Computed values

| compound | symmetry | functional | volume per atom [Å^3/atom] |
|---|---|---|---|
| gallium aluminum oxide Ga3AlO6 | R32, #155 | PBEsol | 9 |